Computed values

The B(Si)-Mg(Si) associate in 4H-CSi (4H polytype, charge 0, spin 3/2, on the quasi-cubic site of Si and the quasi-cubic site of Si, about C1 symmetry, nucleus: Si with 4 C at 1.85 to 1.88 Å, 5.08 Å from the atom with the most spin) was studied in PBEsol on HSE06 geometries (remark: the ground state is unsure; the isotropic part lacks core polarization), where its isotropic HFCC of ²⁹Si equals 6.19 MHz and its anisotropic HF interaction constant b for ²⁹Si (defined by A∥ = a + 2b) equals -0.43 MHz.